Simulation summary

A Ni substitutional on As (8-fold site) in NbAs₂ [C2/m] (1/24 substitution) was studied in r2SCAN, where its calculated highest occupied to lowest unoccupied eigenvalue gap equals 0.000 eV.

Zr substituting for Ru in B20 RuGe [P213] (1 in 16) was studied in LAK, where its calculated highest occupied to lowest unoccupied eigenvalue gap equals 0.000 eV.